First-principles data

Within r2SCAN, GeTe3I2 (P-3m1, no. 164) is found to have a DOS effective mass of electrons mde of 0.35 m_0, a smallest principal value of the conduction-band effective mass tensor of 0.18 m_0, a largest principal value of the conduction-band effective mass tensor of 1.21 m_0, an interband spacing to the next-higher band at the electron band edge of 0.33 eV, a hole density-of-states effective mass of 3.96 m_0 and an effective hole mass mh* along the direction of smallest mass of 0.56 m_0.

Cd7Se6Cl2 (P-4m2, no. 115) was studied in r2SCAN+rVV10, where its DOS effective mass of electrons mde equals 0.14 m_0, its smallest principal value of the conduction-band effective mass tensor equals 0.13 m_0, its largest principal value of the conduction-band effective mass tensor equals 0.17 m_0, its interband spacing to the next-higher band at the electron band edge equals 1.08 eV, its hole density-of-states effective mass equals 2.35 m_0 and its effective hole mass mh* along the direction of smallest mass equals 0.66 m_0.

Within r2SCAN, NbHSe2 (P63/mmc, no. 194) is found to have a DOS effective mass of electrons mde of 2.10 m_0, a smallest principal value of the conduction-band effective mass tensor of 0.53 m_0, a largest principal value of the conduction-band effective mass tensor of 0.74 m_0, an interband spacing to the next-higher band at the electron band edge of 0.55 eV, a hole density-of-states effective mass of 2.75 m_0 and an effective hole mass mh* along the direction of smallest mass of 0.96 m_0.

FeSe (P4/nmm, no. 129) was studied in r2SCAN, where its DOS effective mass of electrons mde equals 7.18 m_0, its smallest principal value of the conduction-band effective mass tensor equals 2.08 m_0, its largest principal value of the conduction-band effective mass tensor equals 6.39 m_0, its interband spacing to the next-higher band at the electron band edge equals 0.25 eV, its hole density-of-states effective mass equals 4.08 m_0 and its effective hole mass mh* along the direction of smallest mass equals 1.40 m_0.

Tl2SiS3 (P-1) was studied in r2SCAN, where its DOS effective mass of electrons mde equals 1.13 m_0, its smallest principal value of the conduction-band effective mass tensor equals 0.30 m_0, its largest principal value of the conduction-band effective mass tensor equals 1.80 m_0, its interband spacing to the next-higher band at the electron band edge equals 1.15 eV, its hole density-of-states effective mass equals 2.36 m_0 and its effective hole mass mh* along the direction of smallest mass equals 0.67 m_0.

Within r2SCAN+D4, Zn2P2S6 (C2/m, no. 12) is found to have a DOS effective mass of electrons mde of 0.38 m_0, a minimum energy separation to the next conduction band for states near the CBM of 1.15 eV, a smallest principal value of the conduction-band effective mass tensor of 0.26 m_0, a largest principal value of the conduction-band effective mass tensor of 0.89 m_0, an interband spacing to the next-higher band at the electron band edge of 1.26 eV and a hole density-of-states effective mass of 1.74 m_0.

Within r2SCAN+rVV10, CaMn2AsP (P21/m, no. 11) is found to have a DOS effective mass of electrons mde of 1.19 m_0, a smallest principal value of the conduction-band effective mass tensor of 0.90 m_0, a largest principal value of the conduction-band effective mass tensor of 1.76 m_0, an interband spacing to the next-higher band at the electron band edge of 0.15 eV, a hole density-of-states effective mass of 0.72 m_0 and an effective hole mass mh* along the direction of smallest mass of 0.34 m_0.

Within r2SCAN, orthorhombic Bi2SiO5 (Cmc21, no. 36) is found to have a DOS effective mass of electrons mde of 0.68 m_0, a smallest principal value of the conduction-band effective mass tensor of 0.37 m_0, a largest principal value of the conduction-band effective mass tensor of 3.31 m_0, an interband spacing to the next-higher band at the electron band edge of 1.08 eV, a hole density-of-states effective mass of 2.12 m_0 and an effective hole mass mh* along the direction of smallest mass of 0.74 m_0.

Within r2SCAN+rVV10, TlOBr (Pmmn, no. 59) is found to have a DOS effective mass of electrons mde of 0.207 m_0, a smallest principal value of the conduction-band effective mass tensor of 0.182 m_0, a largest principal value of the conduction-band effective mass tensor of 0.238 m_0, an interband spacing to the next-higher band at the electron band edge of 2.44 eV, a hole density-of-states effective mass of 4.885 m_0 and an effective hole mass mh* along the direction of smallest mass of 0.748 m_0.

NbW2HSe6 (Cm) was studied in r2SCAN, where its DOS effective mass of electrons mde equals 1.27 m_0, its smallest principal value of the conduction-band effective mass tensor equals 0.56 m_0, its largest principal value of the conduction-band effective mass tensor equals 0.82 m_0, its interband spacing to the next-higher band at the electron band edge equals 0.11 eV, its hole density-of-states effective mass equals 0.81 m_0 and its effective hole mass mh* along the direction of smallest mass equals 0.70 m_0.

Within r2SCAN+rVV10, SrGa2P2 (P63/mmc, no. 194) is found to have a DOS effective mass of electrons mde of 1.22 m_0, a smallest principal value of the conduction-band effective mass tensor of 0.24 m_0, a largest principal value of the conduction-band effective mass tensor of 1.47 m_0, an interband spacing to the next-higher band at the electron band edge of 0.19 eV, a hole density-of-states effective mass of 0.22 m_0 and an effective hole mass mh* along the direction of smallest mass of 0.09 m_0.

Within r2SCAN+D4, LiH2PO2 (C2/m) is found to have a DOS effective mass of electrons mde of 1.99 m_0, a minimum energy separation to the next conduction band for states near the CBM of 0.15 eV, a smallest principal value of the conduction-band effective mass tensor of 0.52 m_0, a largest principal value of the conduction-band effective mass tensor of 2.69 m_0, an interband spacing to the next-higher band at the electron band edge of 1.14 eV and a hole density-of-states effective mass of 6.40 m_0.